Calculated properties

Mg1 Pd4 Si3 Sr2 (P4̄m2) by r²SCAN => ε_2^inter(0.5 eV) 80, ε_2^inter(0.75 eV) 45, ε_2^inter(1 eV) 29, ε_2^inter(1.25 eV) 20, ε_2^inter(1.5 eV) 17, ε_2^inter(2 eV) 10